{"formula": "Ti2GaO", "sg": "#160", "xc": "DFT-LDA", "volume [Å3/atom]": 12.2}